First-principles data

According to r2SCAN, Cs2CuMnSe2S2 (Fdd2, #43) (remark: the magnetic order is undecided) has a highest magnetic moment on any atom of 2.26 Bohr magnetons, a magnetization of 0.09 T and an energy gain of the FM state over the most stable alternative spin configuration of 1 meV per magnetic atom. At the r2SCAN level, ZrFeAl (Imma, #74) shows a highest magnetic moment on any atom of 2.45 Bohr magnetons, a magnetization of 0.34 T, a magnitude of the spin polarisation of the Fermi-level density of states of 1 % and an energy gain of the FM state over the most stable alternative spin configuration of 54 meV per magnetic atom. According to r2SCAN, MnScHf2N4 (P4/mmm) has a highest magnetic moment on any atom of 3.82 Bohr magnetons, a magnetization of 0.56 T, a magnitude of the spin polarisation of the Fermi-level density of states of 18 % and an energy gain of the FM state over the most stable alternative spin configuration of 44 meV per magnetic atom. According to r2SCAN, Rb3Cr7O12 (C2/m, #12) has a highest magnetic moment on any atom of 2.42 Bohr magnetons, a magnetization of 0.00 T and an energy gain of the FM state over the most stable alternative spin configuration of -81 meV per magnetic atom. At the r2SCAN+rVV10 level, plutonyl(VI) sulfate (P-1, #2) (remark: the magnetic order is undecided) shows a highest magnetic moment on any atom of 1.62 Bohr magnetons, a magnetization of 0.21 T and an energy gain of the FM state over the most stable alternative spin configuration of 0.0 meV per magnetic atom. At the r2SCAN level, CoRuGa2 (Fm-3m) shows a highest magnetic moment on any atom of 0.88 Bohr magnetons, a magnetization of 0.00 T, a magnitude of the spin polarisation of the Fermi-level density of states of 0.00 % and an energy gain of the FM state over the most stable alternative spin configuration of -29 meV per magnetic atom. According to HSE06, CuNi3O7 (Cm, #8) has a highest magnetic moment on any atom of 1.11 Bohr magnetons, a magnetization of 0.00 T and an energy gain of the FM state over the most stable alternative spin configuration of -21 meV per magnetic atom. According to r2SCAN+rVV10, MnSbF9 (P-3, #147) has a highest magnetic moment on any atom of 2.26 Bohr magnetons, a magnetization of 0.00 T and an energy gain of the FM state over the most stable alternative spin configuration of -1 meV per magnetic atom. At the r2SCAN level, Sr4Ca2Pb2Mg3NiW4O24 (P-1, #2) (remark: the magnetic order is undecided) shows a highest magnetic moment on any atom of 1.65 Bohr magnetons, a magnetization of 0.05 T and an energy gain of the FM state over the most stable alternative spin configuration of -0.2 meV per magnetic atom. At the r2SCAN level, LaMgGe (P4/nmm, #129) shows a highest magnetic moment on any atom of 0.31 Bohr magnetons, a magnetization of 0.13 T, a magnitude of the spin polarisation of the Fermi-level density of states of 14 % and an energy gain of the FM state over the most stable alternative spin configuration of 16 meV per magnetic atom. At the r2SCAN level, In17Mo2TcSbO36 (P1) (remark: the magnetic order is undecided) shows a highest magnetic moment on any atom of 1.69 Bohr magnetons, a magnetization of 0.05 T and an energy gain of the FM state over the most stable alternative spin configuration of 0.0 meV per magnetic atom. At the r2SCAN level, Fe2Ag3B (P-3m1, #164) (remark: the magnetic order is undecided) shows a highest magnetic moment on any atom of 2.26 Bohr magnetons, a magnetization of 0.63 T, a magnitude of the spin polarisation of the Fermi-level density of states of 56 % and an energy gain of the FM state over the most stable alternative spin configuration of 1 meV per magnetic atom. According to r2SCAN, Sr8Zr6TaMoO24 (P-1, #2) (remark: the magnetic order is undecided) has a highest magnetic moment on any atom of 1.57 Bohr magnetons and a magnetization of 0.06 T. According to r2SCAN, V2WAu2C2 (P6_3/mmc, #194) (remark: the magnetic order is undecided) has a highest magnetic moment on any atom of 0.35 Bohr magnetons, a magnetization of 0.00 T, a magnitude of the spin polarisation of the Fermi-level density of states of 0.00 % and an energy gain of the FM state over the most stable alternative spin configuration of -1 meV per magnetic atom. At the r2SCAN+U+rVV10 level, Fe3O4 (R-3m) shows a highest magnetic moment on any atom of 3.66 Bohr magnetons, a magnetization of 0.00 T and an energy gain of the FM state over the most stable alternative spin configuration of -158 meV per magnetic atom. Measurements on Fe3O4 (Fd-3m) find an ordered moment of 3.7 μB (powder, for Fe, 298 K, B (octahedral) site, room temperature uncertain). Measurements on Fe3O4 (magnetite, Fd-3m) find a saturation magnetisation of 0.6 T (saturation). At the r2SCAN+rVV10 level, GdAg16In15Se16S16 (P2, #3) (remark: the magnetic order is undecided) shows a highest magnetic moment on any atom of 6.97 Bohr magnetons, a magnetization of 0.05 T and an energy gain of the FM state over the most stable alternative spin configuration of 0.0 meV per magnetic atom.